Calculated properties

We ran rev-vdW-DF2 on an ordered monolayer of the aminosilane C22H49NSi (O-H* + R-SiMe2(NMe2) → O-SiMe2R* + HNMe2, R = octadecyl) on 4H-SiC(0001), with one OH on each top Si atom (grafting density 3.05 molecules/nm², 1 per simulation cell) (remark: this kind of calculation missed its lab check; on the hexagonally stacked one of this polytype's two terraces; such tilts were far too large) and found that its tilt angle of the tails relative to the surface normal is 53 deg.
We ran RPBE + dilute-defect thermodynamics on a molybdenum-on-aluminum antisite defect in Mo$_{3}$Al intermetallic (space group Pm$\bar{3}$n) (remark: not checked against measurements) and found that its apparent defect formation energy at 300 °C, stoichiometric composition is 1.24 eV, its apparent activation energy of defect formation at 300 °C for a 0.2 at.% Al excess is 2.48 eV and its apparent activation energy of defect formation at 300 °C for a 0.2 at.% Mo excess is 0.00 eV.